Calculated properties

Compound, Case, Theory, Remark, Result
aqueous cleavage of the Si-Si bond of Si(BH3⁻)(SiH3)(OH)-SiH3 (a cluster model of silicon with boron) by water, "+3 explicit H2O, pure H2O, direct, no adduct", DLPNO-CCSD(T)/CBS//B3LYP-D4 plus ωB97M-V/SMD solvation, "this method missed its lab check; in ωB97M-V/SMD it lies below a neighboring minimum, so is no barrier from that side", "ΔG(TS2, 2 H transfers) vs. separated reactants at 25 °C 101.8 kJ/mol"
gas-phase DI process e⁻ + ZnCl(O2CH) → 2e⁻ + ZnCl⁺ + O2CH, -, r²SCAN-D4//ωB97X-D3(BJ), not checked against measurements, "Eth (thermochemical, 0 K) 13.23 eV"